LAK with a full core hole on r2SCAN geometries gives an O atom (neighbours Ga at 1.81 Å (which has 4 O), Ga at 1.92 Å (5 O), In at 2.18 Å (6 O)) in amorphous 2:2:1 indium-gallium-zinc oxide (pristine structure from quench run 1, 1 eV line broadening, absolute energy scale set by the measured peak of ZnO) (remark: not checked against measurements; a learned potential made the glass) a peak cross-section of the O K-edge absorption (1st of 3 peaks) of 1.11 Mb, a peak cross-section of the O K-edge absorption (2nd of 3 peaks) of 0.58 Mb and a peak cross-section of the O K-edge absorption (3rd of 3 peaks) of 0.37 Mb. B3LYP-D4/C-PCM predicts that the third transition state in the aqueous cleavage of the Si-Si bond of SiH(NH2)2-SiH3 (a cluster model of silicon-rich nitride) by OH⁻ (3 further explicit waters, etchant at 1 mol/L, associative path; at this point: H transfer) has a Si-Si distance (bond to the leaving group) of 4.123 Å and a magnitude of the imaginary frequency of 1146 cm-1. RPBE-D3//r2SCAN+rVV10 gives EtSH adsorbed on dried amorphous SiO2, with strained, exposed Si and 1.4 free OH per nm² (coverage 0.69 per nm², reacted: split into C2H5S (on Si) and H (on O), 1 S-H bond opened) (remark: the same calculation in r2SCAN+rVV10 missed its lab check; one small patch, and a learned potential made the glass; the surface is metastable, as it has a lower form; other products may be lower) a reactive adsorption energy from the gas (negative if exothermic) of -1.08 eV. HSE06 on r2SCAN+rVV10 geometries gives a free-standing (100) film of 6 cation layers cut from polar orthorhombic (Pca21) HfO2 (polar axis c, with 1 H2O taken up on each face per 25 Å² cell) (remark: not checked against measurements; sensitive to the arrangement of H) a magnitude of the difference between its faces' vacuum levels of 0.00 eV and a change in ionisation energy from the bare film (from the bulk band edge, mean of both faces) of -0.81 eV. r2SCAN on r2SCAN+rVV10 geometries gives one H2O molecule in fluorinated silica glass (SiOF) at 7 at.% F (simulated as Si36F8O68) (most stable location in one simulation box, center-to-nearest-atom distance in undisturbed glass: 3.23 Å, shortest contact: H···F 2.33 Å) (remark: not checked against measurements; the glass is a bond-switching model) a solution energy (from the free gas, negative if bound) of -0.40 eV. RPBE gives N_i at the CoSi2(111)/3C-SiC(111) CSL interface (both surfaces Si-terminated) (1.10 nm² of interface per solute atom, surface cell ratio 9:13, relative rotation 13.9°, residual SiC strain 1.5% / 1.5%) (remark: the same calculation in r2SCAN missed its lab check; an idealized interface, with no sites tried inside the SiC) a Rice-Wang change in the work of separation per solute atom (negative if embrittling) (solute on the CoSi2 fracture surface) of 0.78 eV. DFT (r2SCAN) gives an O atom (bonded to 1 In, 2 Ga and 1 Zn at 1.85 to 2.44 Å) in amorphous 1:2:1 indium-gallium-zinc oxide (sample 2, generated by quenching, no defect introduced) (remark: such values missed their lab check; a learned potential made the glass) a quadrupole coupling C_Q of ¹⁷O of -3.30 MHz and a field-gradient asymmetry η of 0.65. DFT (r2SCAN) gives a freestanding NW (wire axis ∥ [100], D = 1.64 nm) of tetragonal TaAs [No. 109] (wire stoichiometry Ta21As21, 42 atoms in the 1D unit cell) (remark: partly reconstructed from the ideal cut; magnetic here, unlike the bulk, perhaps spuriously; functionals differ widely on its moments; its moments gain little, and may vanish with more k-points) a largest atomic magnetic moment of 0.17 μB, a lowest atomic magnetic moment (negative if opposed to the largest) of -0.05 μB and a net sum of the atomic magnetic moments (per 42-atom cell) of 0.43 μB. rev-vdW-DF2 gives SiI3 adsorbate on Ru/Si-terminated RuSi(110) in the CsCl structure a net Bader charge on the adsorbate of 0.00 e, a work function change on adsorption (one adsorbate per 0.97 nm²) of -0.23 eV and a highest harmonic wavenumber of the adsorbate of 399 cm-1. transition-state theory on r2SCAN+rVV10 predicts that the reaction SiH2Cl2(g) → SiHCl2* + H* (dissociative adsorption) at the two atoms of one dimer (bare Si and bare Si) on clean Si(001)-2×1 with −1.5% in-plane biaxial strain (periodic surface cell, 2.29 nm²) (remark: this method missed its lab check on barriers) has a log10 of the rate constant of crossing the barrier in s⁻¹ (from the adsorbed state, 800 °C) of 10.7 and a log10 of the rate constant of crossing the barrier in s⁻¹ (from the adsorbed state, 1000 °C) of 10.9. DFT (r2SCAN) predicts that an O vacancy filled by one H in amorphous In-Ga-Zn oxide, In:Ga:Zn atomic ratio 2:3:1 (one H–Ga bond (1.71 Å) and one H–In bond (2.01 Å), first O neighbour of H at 2.48 Å, defect in the -1 charge state) (remark: a learned potential made the glass; this method's wavenumbers just missed their lab check) has a highest harmonic wavenumber of H of 1397 cm-1 and a Bader charge of H of -0.50 e. DFT (PBEsol) gives the band of the antisymmetric Si-N stretch of N bonded to Hf and two Si (one mode per cell) at the reacting site before the step N-HfCl3* + NH3 → N-HfCl2(NH2)* + HCl (earlier: HfCl4 binds at N-H and loses Cl as HCl) on β-Si3N4(0001) with 6.0 NH2/nm² and 6.0 NH/nm² (supercell cross-section 1.5 nm²) a mean length of the stretching bonds of 1.708 Å.